Calculations on P at the Σ7 (0001) twist grain boundary in hcp Ru (0.75 solute atoms per nm²) with DFT-PBEsol (remark: the same calculation in r2SCAN missed its lab check) yield a segregation energy from its most stable site in bulk Ru (negative if bound) (most stable site) of -1.08 eV.